Calculated properties

We ran r2SCAN on the (11-1) surface of monoclinic B2 La4 N5 (C2/m) and found that its surface energy σ is 1.28 J m-2.

When the (0001) surface of trigonal F6 Na1 Ni1 Tl1 (P-31c) is calculated with r2SCAN, the surface energy σ is 0.30 J m-2.

We ran r2SCAN+rVV10 on the (001) surface of P4O6 (P21/m) and found that its surface energy σ is 0.17 J m-2.

We ran r2SCAN on the (111) surface of cubic Al4 Ca1 Gd1 (F-43m) and found that its surface energy σ is 1.08 J m-2.

We ran r2SCAN on the (111) surface of orthorhombic Rh4 Sc1 Si2 (Pnma) and found that its surface energy σ is 2.17 J m-2.

We ran r2SCAN on the (130) surface of Y2In (P63/mmc) and found that its surface energy σ is 0.95 J m-2.

When the (20-21) surface of hexagonal Laves phase FeBe2 is calculated with r2SCAN, the surface energy σ is 2.91 J m-2.

We ran r2SCAN+rVV10 on the (010) surface of monoclinic P (C2/m) and found that its surface energy σ is 0.14 J m-2.

When the (11-20) surface of hexagonal B3 Pd7 (P63mc) is calculated with r2SCAN, the surface energy σ is 1.64 J m-2.

When the (10-17) surface of rhombohedral S1 Tl1 (R-3m) is calculated with r2SCAN, the surface energy σ is 0.22 J m-2.

We ran r2SCAN on the (11-20) surface of hexagonal Gd3 Rh2 Tl3 (P-62m) and found that its surface energy σ is 1.02 J m-2.

When the (10-11) surface of hexagonal S1 Sb3 Zr5 (P63/mcm) is calculated with r2SCAN+rVV10, the surface energy σ is 1.37 J m-2.

We ran r2SCAN on the (102) surface of tetragonal Al1 Ni4 (P4/mmm) and found that its surface energy σ is 2.67 J m-2.

We ran r2SCAN on the (0001) surface of V6CN2 (P-31m) and found that its surface energy σ is 3.34 J m-2.

When the (10-15) surface of trigonal Sb1 Te1 (P-3m1) is calculated with r2SCAN+D4, the surface energy σ is 0.36 J m-2.

We ran r2SCAN on the (101) surface of AgGaO2 (I-42d) (remark: perhaps lowered by a distortion) and found that its surface energy σ is 1.24 J m-2.